CaPdCuGa2 [I-4m2], (100) surface, 8.5 Å thick by LDA (remark: doubtful) → near-Fermi-level density of states (DOS, window half-width ≈ 0.2 eV) 0.433 states/eV per atom
MoNi3 [P63/mmc], (10-10) surface, 13.0 Å thick by r2SCAN → near-Fermi-level density of states (DOS, window half-width ≈ 0.2 eV) 0.851 states/eV per atom
hcp elemental barium [P63/mmc] by HSE06 → near-Fermi-level density of states (DOS, window half-width ≈ 0.2 eV) 1.325 states/eV per atom, mean Fermi velocity ⟨v_F⟩ 2.976 10⁵ m/s
Ca2GaSi [Amm2] by MS-B86bl → near-Fermi-level density of states (DOS, window half-width ≈ 0.2 eV) 0.289 states/eV per atom, mean Fermi velocity ⟨v_F⟩ 4.572 10⁵ m/s
AlB3P2As2 [P3m1] by vdW-DF → near-Fermi-level density of states (DOS, window half-width ≈ 0.2 eV) 0.116 states/eV per atom
LaAu4 [I4/mmm], (001) surface, 7.2 Å film by PBEsol → near-Fermi-level density of states (DOS, window half-width ≈ 0.2 eV) 0.434 states/eV per atom
CePd2Si2, (100)-cut slab, approximately 8 Å thick, with Sr on the outermost Ce sites by r2SCAN → near-Fermi-level density of states (DOS, window half-width ≈ 0.2 eV) 0.644 states/eV per atom, highest spin moment of any atom 0.757 μ_B
AgCuSb [P4/nmm], (001) surface, 12.6 Å thick by r2SCAN (remark: doubtful) → near-Fermi-level density of states (DOS, window half-width ≈ 0.2 eV) 0.447 states/eV per atom
ZrCr6Ge6 [P6/mmm], (10-11) surface, 11.5 Å thick by HSE06 → near-Fermi-level density of states (DOS, window half-width ≈ 0.2 eV) 0.433 states/eV per atom
elemental ruthenium (Ru), (10-11) surface, 8.2 Å thick by PBEsol → near-Fermi-level density of states (DOS, window half-width ≈ 0.2 eV) 1.125 states/eV per atom
Ba2YS3, (10-10) film, about 14 Å thick (on the ordered crystal's own axes) by r2SCAN → near-Fermi-level density of states (DOS, window half-width ≈ 0.2 eV) 0.297 states/eV per atom
Sc3AuAl2 [P4/mmm], (110) surface, 9.6 Å film by r²SCAN+SOC → near-Fermi-level density of states (DOS, window half-width ≈ 0.2 eV) 0.759 states/eV per atom
ZrNb2N [P4/nmm], (100) surface, 9.8 Å film by LDA → near-Fermi-level density of states (DOS, window half-width ≈ 0.2 eV) 0.882 states/eV per atom
Sr2YCu3O6 [P4/mmm], (101) surface, 7.1 Å film by r²SCAN+D3(BJ)-ATM → near-Fermi-level density of states (DOS, window half-width ≈ 0.2 eV) 0.373 states/eV per atom
MoRuGe, (11-20) film, about 8 Å thick (on the ordered crystal's own axes), with Pd for the outermost Ru by HSEsol → near-Fermi-level density of states (DOS, window half-width ≈ 0.2 eV) 0.548 states/eV per atom
MnNi2 [I41/amd], (001) surface, 16.2 Å film by HSEsol → near-Fermi-level density of states (DOS, window half-width ≈ 0.2 eV) 0.236 states/eV per atom, spin polarization ratio near the Fermi energy -9.28 %, highest spin moment of any atom 4.127 μ_B
chromium monoboride (CrB) [Cmcm] by HSE06 → near-Fermi-level density of states (DOS, window half-width ≈ 0.2 eV) 0.417 states/eV per atom, mean Fermi velocity ⟨v_F⟩ 4.889 10⁵ m/s
Pd6ZnSi [I4/mmm], (100) surface, 10.1 Å thick by vdW-DF2 (remark: doubtful) → near-Fermi-level density of states (DOS, window half-width ≈ 0.2 eV) 0.550 states/eV per atom
SrAgCu2Sb2 [P-3m1], (10-10) surface, 3.8 Å film by SOGGA → near-Fermi-level density of states (DOS, window half-width ≈ 0.2 eV) 0.470 states/eV per atom
IrPt8 [I4/mmm] by PBEsol → near-Fermi-level density of states (DOS, window half-width ≈ 0.2 eV) 1.765 states/eV per atom, Voigt–Reuss–Hill shear modulus 81.36 GPa, aggregate Young's modulus Y (VRH) 223.7 GPa, single-crystal elastic constant C11 410.2 GPa, single-crystal elastic constant C12 227.5 GPa, single-crystal elastic constant C13 255.8 GPa
americium trichloride (AmCl3) [P63/m] by TASK (remark: doubtful) → near-Fermi-level density of states (DOS, window half-width ≈ 0.2 eV) 1.419 states/eV per atom, spin polarization ratio near the Fermi energy 100 %
Pd4Ni5 [I4/mmm], (110) surface, 11.0 Å thick by r2SCAN → near-Fermi-level density of states (DOS, window half-width ≈ 0.2 eV) 0.964 states/eV per atom, spin polarization ratio near the Fermi energy -74.09 %, highest spin moment of any atom 0.988 μ_B
Pd3Ge [Pnma], (010) surface, 11.6 Å thick by HSE06 → near-Fermi-level density of states (DOS, window half-width ≈ 0.2 eV) 0.357 states/eV per atom
MnFe3PtPd [Pmm2], (110) surface, 8.5 Å thick by vdW-DF → near-Fermi-level density of states (DOS, window half-width ≈ 0.2 eV) 0.941 states/eV per atom, spin polarization ratio near the Fermi energy -58.44 %, highest spin moment of any atom 3.913 μ_B
Ca5ZnIn4 [P4/mmm], (110) surface, 5.3 Å film by HSE06 (remark: doubtful: the cells may differ in a second way, such as a distortion that only some of them made, so their differences needn't come from the stated change) → near-Fermi-level density of states (DOS, window half-width ≈ 0.2 eV) 0.486 states/eV per atom
Pd7In [I4/mmm], (100) surface, 3.9 Å film by r2SCAN → near-Fermi-level density of states (DOS, window half-width ≈ 0.2 eV) 1.481 states/eV per atom
V2MoSe6 [C2/m] by LDA (remark: doubtful) → near-Fermi-level density of states (DOS, window half-width ≈ 0.2 eV) 0.398 states/eV per atom
Hf2ZnIn [P4/mmm], (110) surface, 10.7 Å thick by LDA → near-Fermi-level density of states (DOS, window half-width ≈ 0.2 eV) 1.056 states/eV per atom
AuAsTe [C2/m] by vdW-DF3-opt1 → near-Fermi-level density of states (DOS, window half-width ≈ 0.2 eV) 0.271 states/eV per atom
RhNi2Al3 [P4/mmm], (110) surface, 12.3 Å film by HSE06 → near-Fermi-level density of states (DOS, window half-width ≈ 0.2 eV) 0.317 states/eV per atom
VIr3 [P63/mmc], (0001) surface, 6.5 Å thick by r²SCAN+SOC → near-Fermi-level density of states (DOS, window half-width ≈ 0.2 eV) 1.014 states/eV per atom
elemental iron (Fe) [P6/mmm], (11-20) surface, 7.6 Å thick by r2SCAN → near-Fermi-level density of states (DOS, window half-width ≈ 0.2 eV) 0.932 states/eV per atom, spin polarization ratio near the Fermi energy -70.09 %, highest spin moment of any atom 2.959 μ_B